Simulation summary

When the reaction Al(C2H5)2* + TaCl5* → Al(C2H5)2Cl* + TaCl4* on Al-terminated Al3Ta(110) is calculated with harmonic transition-state theory on rev-vdW-DF2 (remark: this method missed its lab check on barriers; the program warned about an electronic state), the log10 of the reverse rate constant in s⁻¹ at 300 °C, per site at unit coverages is -0.5.
When Mo(HF)(NH)_ads → Mo(NH)_ads + HF_ads on Mo2N(001) (β phase, Mo/N surface termination) is calculated with harmonic transition-state theory on optB88-vdW//rev-vdW-DF2 (remark: the same calculation in rev-vdW-DF2 missed its lab check on barriers; the program warned about an electronic state), the log10 of the reverse rate constant in s⁻¹ at 300 °C, per site at unit coverages is 11.2.